Q: What does r²SCAN give for Ga interstitial near the amorphous Al$_2$O$_3$/amorphous InGaZn$_4$O$_7$ interface (4.7 Å into the amorphous Al2O3 from interface 1, bonded to 5 O at charge +3, bonded to 1 Al + 2 O at charge +1, Fermi level at the VBM of amorphous InGaZn4O7, against α-Ga) (remark: one site in one model; not converged with the cell's size; not checked against measurements)?
A: The formation energy of the defect with charge q = +3 is -4.71 eV and the formation energy of the defect with charge q = +2 is -2.18 eV.

Q: What does r2SCAN+rVV10 give for zinc blende AlN with Dy on 25% of the cation sites (stress-free, one quasi-random Al36Dy12N48 cell)?
A: The average effective coordination number of Al is 4.0, the average length of bonds to Al is 1.917 Å, the average effective coordination number of Dy is 4.0, the average length of bonds to Dy is 2.216 Å, the average effective coordination number of N is 3.5 and the average length of bonds to N is 1.944 Å.

Task: estimate the HSE06+D3(BJ)//r2SCAN+rVV10 result for Cu6 cluster adsorbed on clean GaAs(110) (lowest form found, unreacted with the surface) (remark: the same calculation in r2SCAN+rVV10 missed its lab check; an atom lies within the surface; the intact adatom is only metastable; a larger cell may hold a lower, longer shape; rests on an intact structure that is metastable against reacting with the surface).
Answer: E$_b$/n relative to isolated adatoms (positive = attractive) 0.71 eV

Task: estimate the r²SCAN result for a pair made of substitutional fluorine on the oxygen site and antisite nitrogen on the oxygen sublattice in sinoite (disilicon dinitride oxide) (in its lowest form at each charge) (remark: not checked against measurements).
Answer: lowest eigenvalue of the elastic dipole tensor in charge state 0 (positive for lattice expansion) 1.3 eV, intermediate eigenvalue of the elastic dipole tensor in charge state 0 (positive for lattice expansion) 3.1 eV and maximum eigenvalue of the elastic dipole tensor P$_{ij}$ for q = 0 (positive = expansive) 5.2 eV

Task: estimate the RPBE//rev-vdW-DF2 result for the reaction SiH3CH3* → CH3* + SiH3* on Ru/Si-terminated CsCl-type RuSi(110) precovered with 3.1 PF3 per nm² (0.97 nm² cell) (remark: the surface itself rearranges).
Answer: E$_a$,rev (from separately adsorbed products) 0.71 eV, E$_{TS}$ relative to the gas-phase reactant 1.18 eV and transition-state energy relative to that on the clean surface, both referenced to the gas phase 0.58 eV

Q: What does LAK on r2SCAN geometries give for an O atom (bonded to 2 In and 2 Zn; 3.67 Å from the defect) at an O vacancy holding one H (charge -1; as H on metal; the missing O was bonded to 2 In and 2 Zn; nearest metals Zn at 1.8 Å, In at 1.9 Å, In at 1.9 Å, Zn at 2.5 Å and Zn at 3.1 Å) in amorphous In-Ga-Zn oxide (In:Ga:Zn = 5:1:6) (remark: such values missed their lab check; a learned potential made the glass; the structure isn't a minimum in HSE06; metals trap two of the electrons, and in HSE06 such forms are almost never as stable as charge +1)?
A: The C_Q (e²qQ/h) of ¹⁷O is 2.81 MHz.

Task: estimate the r²SCAN result for Ca/Si co-substituted AlN in the layered hexagonal phase, kept flat, with cation-site fractions of 16.7% and 16.7%, respectively (clamped to the wurtzite phase's (0001) plane at 0% biaxial strain, one quasi-random Al32Ca8Si8N48 cell) (remark: not checked against measurements).
Answer: total energy relative to the wurtzite-structure film 485.1 meV per formula unit

Task: estimate the HSE result for substitutional titanium on the gallium site in zinc-blende gallium phosphide (charge 0, spin 1/2, about D2 symmetry, nucleus: Ga with 4 P at 2.36 Å, 3.87 Å from the atom with the most spin, mean of 4 alike).
Answer: atomic spin population (Voronoi partitioning) 0.006 electrons, N$_s$↑ − N$_s$↓ in the atom's PAW sphere 0.003 electrons and atomic p spin population ρ$_p$ (PAW sphere) 0.004 electrons

Q: What does r2SCAN with a full core hole give for the O atom (of those within 4 Å) whose 1s level changes most at an O vacancy (charge 0) in amorphous indium-zinc oxide (1:2 In:Zn) (remark: such values missed their lab check; a learned potential made the glass; some sites may ionize in a larger cell; some sites aren't minima in HSE06; some sites include a lasting rearrangement of the glass)?
A: The variability (1 SD) of the shift in the intensity-weighted mean energy of the O K-edge absorption across 26 sites is 0.14 eV, the O K-edge XAS center-of-mass shift vs. the same atom with no defect (avg. of the 8 sites with 2 O–In and 2 O–Zn bonds) is -0.02 eV, the O K-edge XAS center-of-mass shift vs. the same atom with no defect (avg. of the 3 sites with 1 O–In and 2 O–Zn bonds) is 0.08 eV and the O K-edge XAS center-of-mass shift vs. the same atom with no defect (avg. of the 9 sites with 1 O–In and 3 O–Zn bonds) is 0.00 eV.

Task: estimate the rev-vdW-DF2 result for the band of the Si-H stretch of SiH bonded to three Si (the lower in wavenumber of 2 such; one mode per cell) at the reacting site after the step GaCl3(g) → GaCl2* + Cl* (at two bonded surface atoms (bare Si and bare Si)) on Si(110) surface with all other sites capped by H (1.3 nm² cell) (remark: the product may have lower forms).
Answer: harmonic frequency 2054 cm^-1

Task: estimate the LAK on r2SCAN geometries result for a Ga atom (bonded to 5 O; 3.22 Å from the defect) at an O vacancy (charge +2; the missing O was bonded to 2 In and 1 Ga; nearest metals In at 2.1 Å, In at 2.7 Å, Ga at 3.0 Å, Ga at 3.0 Å and Ga at 3.2 Å) in amorphous indium-gallium oxide (1:1 In:Ga) (remark: such values missed their lab check; a learned potential made the glass; includes a lasting rearrangement of the glass).
Answer: ⁷¹Ga QCC (C_Q) -13.1 MHz

Q: What does ωB97M-V//r2SCAN+rVV10 give for the etch reaction AlF3(s) + 3 Htfac(g) → Al(tfac)3(g) + 3 HF(g) (tfac = trifluoroacetylacetonate) of bulk AlF3 [R-3c] (remark: only r2SCAN+rVV10 has a lab check's verdict)?
A: The overall ΔE per removed atom is 1.76 eV.

Task: estimate the r²SCAN result for F on C's site next to Sc on Si's site in 4H-SiC [P63mc] (4H polytype, charge 0, on the C site with 4 Si at 1.89 Å and the Si site with 4 C at 1.89 to 1.90 Å).
Answer: avg. Bader charge (2 C sites, 3.1 Å from defect center) -2.67 e, avg. Bader charge (2 Si sites, 3.3 Å from defect center) 2.73 e, QTAIM charge of a single Si atom 3.5 Å away from the defect centre 2.75 e, QTAIM charge of a single C atom 3.7 Å away from the defect centre -2.75 e, QTAIM charge of a single C atom 3.9 Å away from the defect centre -2.73 e and QTAIM charge of a single C atom 5.0 Å away from the defect centre -2.73 e

Task: estimate the r2SCAN+rVV10 on r2SCAN geometries result for the recoil ejection of Si(OH)2 from the surface of Si0.5Ge0.5(100)-(2×1), with one H on each dimer atom, then modified (added O: 13.1 per nm²) (kick along the outward normal to the group Si(OH)2 as a whole, which has 2 Si-O bonds to the surface and whose Si lies 1.80 Å below the highest atom, 1.22 nm² cell at 0 K) (remark: not checked against measurements).
Answer: energy required to fully detach neutral Si(OH)$_2$ without re-optimisation of either fragment 9.96 eV

Q: What does HSE06 + Boltzmann transport with a constant relaxation time give for Cu$_9$Mg$_2$Y [P6$_3$/mmc] (r2SCAN structure) (remark: the same calculation in r2SCAN missed its lab check on Hall coefficients for a constant mean free path; so anisotropic that a polycrystal's value can lie far from the mean)?
A: The ordinary R$_H$ at 295 K (H ∥ a, low-field limit, negative if electron-like) is 0.697 ×10⁻¹⁰ m³/C, the 295 K low-field ordinary Hall coefficient (B along c, electrons negative, holes positive) is -1.25 ×10⁻¹⁰ m³/C and the orientationally averaged weak-field ordinary Hall coefficient at 295 K is 0.050 ×10⁻¹⁰ m³/C.

Q: What does RPBE//rev-vdW-DF2 give for the reaction dmap* + HCOOH* → Hdmap* + HCOO* on Cu(111) (Hdmap: 1-dimethylamino-2-propanol, dmap: 1-dimethylamino-2-propoxide) (remark: not checked against measurements)?
A: The ΔE of reaction with adsorbates at infinite separation is -0.28 eV.

Q: What does r²SCAN give for vanadium nitride [Fm$\bar{3}$m] (in tension along [110], other stresses relaxed) (remark: in r2SCAN the structure is unstable, or nearly so, even before it's strained)?
A: The Young's modulus E in the linear elastic regime is 424 GPa.

Task: estimate the ωB97M-V/SMD//B3LYP-D4 result for the aqueous cleavage of the Al-O bond of Al(OH)2(H2O)-OSi(OH)3 (a cluster model of a silicate of Al) by water (helped by NH3) (3 further explicit waters, etchant at 1 mol/L, hydrolysis) (remark: this method missed its lab check; includes the metal's uptake of water; the metal may hold too few waters; forms with a further bridge, which can be much lower, were left out).
Answer: electronic energy of the transition state relative to the separated reactants (Al-O breaks and H transfer) -41.9 kJ/mol

Task: estimate the transition-state theory on PBEsol with r2SCAN+rVV10's prefactor result for a single Al adatom on Ta(110) under 1.5% of biaxial tension (remark: not checked against measurements).
Answer: single-path hopping rate in the most favourable direction at 25 °C 120000 s⁻¹, single-path hopping rate in the most favourable direction at 100 °C 4.1e+06 s⁻¹, single-path hopping rate in the most favourable direction at 250 °C 2.3e+08 s⁻¹ and single-path hopping rate in the most favourable direction at 400 °C 2.2e+09 s⁻¹

Task: estimate the r2SCAN ΔSCF result for a pair made of substitutional beryllium on the gallium site and substitutional scandium on the gallium site in alpha-gallium nitride (charge -1, atom: N with 1 Be at 1.79 Å, 2 Ga at 1.92 Å and 1 Sc at 2.04 Å, 1.8 Å from the defect) (remark: such values missed their lab check).
Answer: N 1s XPS chemical shift relative to the defect-free host -1.28 eV, initial-state term of ΔE$_B$(N 1s) (defective minus perfect crystal) -1.38 eV and ΔE$_B$(N 1s) due to final-state effects (vs. the pristine host) 0.10 eV

Q: What does PBE0-D3(BJ)/SMD//B3LYP-D4 give for the Si-H bond of SiH$_2$(SiH$_3$)-H, a model cluster for silicon, oxidized by aqueous H$_2$O$_2$ in the presence of NH$_3$ (3 further explicit waters, etchant at 1 mol/L, its parts already together, multistep oxidation) (remark: this method missed its lab check)?
A: The largest free energy barrier at 25 °C measured from the reactants or any preceding minimum is 96.3 kJ mol⁻¹ and the log₁₀(k$_{TST}$/s⁻¹) per bond (25 °C, [preassociated etchant] = 1 M) is -4.1.

Q: What does r²SCAN give for the antipolar Pbca phase of HfO$_2$ with Gd substituted on 6.25% of the cation sites and 1.56% of the O sites vacant for charge compensation (clamped to the polar phase's (001) plane at -3% biaxial strain, in its own lowest orientation, one quasi-random Hf30Gd2O63 cell) (remark: not checked against measurements)?
A: The ΔE vs. polar Pca21 film is -79.8 meV per formula unit.

Task: estimate the HISS result for Al on Si's site next to Sn on Si's site in alpha-quartz SiO2 [P3221] (net spin 0 μB at charge -1 and 1 μB at charge -2) (remark: the same atoms are lower as another defect; the pair isn't bound at some charges; such values missed their lab check).
Answer: relaxation energy in charge state -1, from the equilibrium geometry of charge state -2 2.18 eV, dimensionless Huang–Rhys coupling constant S for the defect relaxing in charge state -1 from its charge -2 geometry 92, effective vibrational energy ħΩ of the charge -1 state along the -1/-2 configuration coordinate 21 meV, relaxation energy in charge state -2, from the equilibrium geometry of charge state -1 1.69 eV, dimensionless Huang–Rhys coupling constant S for the defect relaxing in charge state -2 from its charge -1 geometry 53 and effective vibrational energy ħΩ of the charge -2 state along the -1/-2 configuration coordinate 27 meV

Task: estimate the ωB97X-D3(BJ) result for the reactant complex of the gas-phase ligand exchange AlH(CH3CH(CH3)O)(CH3) + BH3 → AlH2(CH3CH(CH3)O) + BH2CH3 (singlet).
Answer: entropy relative to the separated reactants at 298 K and 1 bar -143.5 J/(mol K), r(Al–B) for the extra bond linking the two reactants 2.17 Å, Mayer bond order of the extra aluminum–boron bond connecting the two reactant fragments 0.37, r(H–B) for the extra bond linking the two reactants 1.28 Å, Mayer bond order of the extra hydrogen–boron bond connecting the two reactant fragments 0.55 and Hirshfeld fragment charge (first reactant) 0.21 e